DFT results

compound; case; functional; remark; weakening of adsorption relative to the clean surface (positive if weaker) [eV]
atomic H adsorbed on Ru(10-15) precovered with 0.6 cymene per nm²; 1.69 nm² cell, cymene: p-cymene; r2SCAN+rVV10//rev-vdW-DF2; "the same calculation in rev-vdW-DF2 missed its lab check on clean surfaces; the search may have missed a lower arrangement of the layer; the clean surface's cell may differ in width"; -0.08
MoOCl4 adsorbed on Mo(110) with an Al precoverage of 14.3 nm⁻²; 1.12 nm² cell; rev-vdW-DF2; "this method missed its lab check on clean surfaces; it may split as it lands; an adsorbed state may be short-lived; the clean surface was searched harder than the layer"; 1.91
adsorbed SiH3N(CH3)2 on Si-terminated Mo3Si(110) carrying 7.4 pre-adsorbed Br per nm²; 1.35 nm² cell; r2SCAN+rVV10//rev-vdW-DF2; "the same calculation in rev-vdW-DF2 missed its lab check on clean surfaces; it binds differently on the clean surface"; 2.01
CHOH adsorbed on Rh(211) with an Cl precoverage of 5.6 nm⁻²; 1.07 nm² cell; RPBE//rev-vdW-DF2; "the same calculation in rev-vdW-DF2 missed its lab check on clean surfaces; an adsorbed state may be short-lived"; 0.66